Simulation summary

Calculations on Sn2BO3Br [P321, trigonal] (constrained to the Pb2BO3Br lattice) with DSH yield a calculated energy gap of 4.28 eV.

With vdW-DF3-opt2, we obtain for the Ta-Nb-Ni compound TaNbNi [Ima2, orthorhombic] an average DOS within approximately ±0.2 eV of the Fermi level of 1.117 states/eV per atom.

Calculations on L12 PdAu3 [Pm-3m, cubic] with DFT-PBEsol yield a resistivity ρ at 300 K of 2.5 uOhm cm.

With SevenNet-l3i5 (machine-learned potential), we obtain for hafnium molybdenum gallium carbide (HfMo3Ga2C2) [P3m1, trigonal] a C44 of 68.69 GPa, a Poisson's ratio (Voigt–Reuss–Hill average) of 0.338, an aggregate compressional wave velocity VP of 5.157 km/s, an aggregate shear-wave velocity VS of 2.550 km/s and a Debye temperature ΘD from the average sound velocity of 351.6 K.

With DFT-PBEsol, we obtain for the Mg-Pd-In compound Mg3Pd4In2 [P-3m1, trigonal] (constrained to the Mg3Pd4Al2 lattice) an average DOS within approximately ±0.2 eV of the Fermi level of 0.337 states/eV per atom.

With hybrid DFT (HSE06), we obtain for RbBa2O6At [R-3, rhombohedral] a volume of 18.5 A^3/atom.

With vdW-DF3-opt2, we obtain for HfSnSe2Te2 [P3m1, trigonal] a volume of 28.6 A^3/atom.

Calculations on the Pd-Ag compound PdAg3 [Pm-3m, cubic] with hybrid DFT (HSE06) yield a calculated energy gap of 0.00 eV.

Calculations on calcium tin fluoride (Ca2SnF8) [C2/m, monoclinic] with r²SCAN+D3(BJ) yield a direction-averaged optical dielectric constant of 2.166 and a n_avg (long-wavelength limit, mean over directions) of 1.472.

Calculations on CaMgSi2P4 [I-4, tetragonal] with DFT-PBEsol (remark: doubtful) yield an electron band mass of 0.29 m0.

Calculations on titanium molybdenum zirconium nitride (Ti2MoZr6N3) [C2/m, monoclinic] (uniaxial strain ε = -3% along [010]) with DFT (r2SCAN) yield a distance from molybdenum to the furthest atom in its first coordination sphere of 2.077 Å and a mean strain normal to the load axis of 0.859 %.

With DFT (r2SCAN), we obtain for Si3C [C2/m, monoclinic] ((001) biaxial strain, ε = -1.5%) a volume of 14.7 A^3/atom.

Calculations on BaMgB2O5 [C2, monoclinic] ((100) biaxial strain, ε = +1%) with SevenNet-0+D3(BJ) (machine-learned potential) yield a volume of 13.4 A^3/atom.

Calculations on CrNb [Pm-3m] with r²SCAN+SOC yield an average DOS within approximately ±0.2 eV of the Fermi level of 0.860 states/eV per atom.

Calculations on Sr2SbSnAs [P21/m, monoclinic] with DFT (r2SCAN) yield a volume of 34.7 A^3/atom.

Calculations on L12 VPd3 with r²SCAN+rVV10 (remark: not the ground state; doubtful: it includes the strain energy of another functional's geometry) yield a formation enthalpy of -0.26 eV atom⁻¹.